{"formula": "ordered PbHgS1.5Se0.5", "sg": "R3m, rhombohedral", "xc": "HSE", "calculated band gap [eV]": 1.02}
{"formula": "B3 C3 W4", "sg": "Amm2, orthorhombic", "case": "1/1 SL", "xc": "BLYP", "remark": "doubtful: the cells may differ in a second way, such as a distortion that only some of them made, so their differences needn't come from the stated change", "average DOS within approximately ±0.4 eV of the Fermi level [states/eV per atom]": 0.372}
{"formula": "Cr3 Mo3 Si2", "sg": "R-3, rhombohedral", "case": "2/2 SL", "xc": "r²SCAN", "V/N [Å3/atom]": 13.0}
{"formula": "MgPb2SnSe2S2", "sg": "Cm", "case": "1 + 1 superlattice", "xc": "r²SCAN", "hole effective mass (harmonic mean over directions) [m_0]": 0.233}
{"formula": "Si4 Ta1 Ti1", "sg": "P2/c, monoclinic", "case": "2/2 SL", "xc": "GGA-PBEsol", "average DOS within approximately ±0.4 eV of the Fermi level [states/eV per atom]": 0.286, "G_Hill [GPa]": 129.0, "Hill-averaged Young's modulus [GPa]": 310.4, "VRH Poisson's ratio": 0.203, "polycrystalline longitudinal elastic wave velocity vl [km/s]": 7.173, "transverse acoustic velocity vT in polycrystalline form [km/s]": 4.380}
{"formula": "ordered Sc0.5In0.5N", "sg": "P-4m2, tetragonal", "case": "1/1 SL", "xc": "GGA-PBEsol", "low-frequency dielectric constant": 12.3}
{"formula": "Cu3Ag3In2", "sg": "R-3m", "case": "1 + 1 superlattice", "xc": "r²SCAN", "density ρ [g/cc]": 9.504, "average nearest-neighbor distance [angstrom]": 2.822, "cell parameter a [angstrom]": 5.729, "length of lattice vector c [angstrom]": 13.72, "average distance between Ag and its 12 nearest neighbours [angstrom]": 2.843, "average distance between Cu and its 12 nearest neighbours [angstrom]": 2.843}
{"formula": "Ca2 Pt1 Rh1 Si2", "sg": "P21/m, monoclinic", "case": "2/2 SL", "xc": "r²SCAN", "average distance between Rh and its 4 nearest neighbours [angstrom]": 2.429, "average distance between Pt and its 4 nearest neighbours [angstrom]": 2.489}
{"formula": "YZrCo2Al", "sg": "Imm2", "xc": "HSE", "average DOS within approximately ±0.4 eV of the Fermi level [states/eV per atom]": 0.578}
{"formula": "Ni4SnBiSb2", "sg": "Pmm2", "case": "1 + 1 superlattice", "xc": "PBEsol+DMFT", "largest local d moment surviving at long times in the paramagnet [μ_B]": 0.058, "largest instantaneous d-shell magnetic moment [μ_B]": 0.969, "QP mass enhancement": 1.242}
{"formula": "Co1 Ta2", "sg": "I4/mcm, tetragonal", "xc": "GGA-PBEsol", "enthalpy of formation [eV/atom]": -0.27}
{"formula": "Ag3 Au3 In2 Sb2", "sg": "Pmm2, orthorhombic", "case": "1/1 SL", "xc": "PET-OMAD-S (machine-learned potential)", "remark": "doubtful: it relaxed to a cell whose proportions differ from the given one's by over 8%", "highest Gamma-point phonon wavenumber of the calculated cell [cm^-1]": 169.2}